Simulation summary

When Ta3In (P4/mmm, #123) is calculated with HISS, the density of states N(E) averaged over approximately E_F ± 0.4 eV is 0.421 states/eV per atom. We ran MS0 on a Cu atom occupying a Pd lattice site (site 2 of 3) in La2Pd4AgSi3 (P-4m2, #115) (1 in every 16 substituted) and found that its density of states N(E) averaged over approximately E_F ± 0.4 eV is 0.529 states/eV per atom. We ran optB88-vdW on As substituting for Se (site 6 of 6) in TiMo2Se6 (P3m1) (1 in 24) and found that its density of states N(E) averaged over approximately E_F ± 0.4 eV is 0.327 states/eV per atom. When an Al atom occupying a Si lattice site in nickel monosilicide (Pmmn, #59) (12.5% Al doping) is calculated with r2SCAN, the density of states N(E) averaged over approximately E_F ± 0.4 eV is 0.200 states/eV per atom. When RhCu5 (Pm, #6) is calculated with r2SCAN, the density of states N(E) averaged over approximately E_F ± 0.4 eV is 0.544 states/eV per atom. We ran BEEF-vdW on U3Ga5 (Cmmm, #65) and found that its density of states N(E) averaged over approximately E_F ± 0.4 eV is 1.743 states/eV per atom, its G_H is 50.35 GPa, its VRH Young's modulus is 129.6 GPa and its VRH Poisson's ratio is 0.287. When MnAgIn2Se4 (I-42m, #121) is calculated with r2SCAN, the density of states N(E) averaged over approximately E_F ± 0.4 eV is 0.300 states/eV per atom, the spin polarisation near the Fermi level is -43.18 % and the maximum local spin moment is 4.189 Bohr magnetons. We ran vdW-DF on a neutral Ge vacancy defect (site 4 of 5) in ordered Ge2.5Si2.5C (P1, #1) (periodic cell with 24 atoms) and found that its density of states N(E) averaged over approximately E_F ± 0.4 eV is 0.200 states/eV per atom. We ran GAM on Ni5AsTeSe (Cmcm, #63) and found that its density of states N(E) averaged over approximately E_F ± 0.4 eV is 0.729 states/eV per atom. When a Si atom occupying a C lattice site (site 1 of 2) in Zr5C4O (C2/m, #12) (1 in every 12 substituted) is calculated with HSE12s, the density of states N(E) averaged over approximately E_F ± 0.4 eV is 0.244 states/eV per atom. We ran r2SCAN on a Zn atom occupying an Au lattice site (5-fold site) in Sr2Au3Ga4Bi (C222, #21) (1 in every 9 substituted) and found that its density of states N(E) averaged over approximately E_F ± 0.4 eV is 0.339 states/eV per atom. We ran MS-PBEl on a neutral Ag-on-Pb antisite in Cs2AgPbCl6 (I4/m) (40-atom cell) and found that its density of states N(E) averaged over approximately E_F ± 0.4 eV is 0.212 states/eV per atom.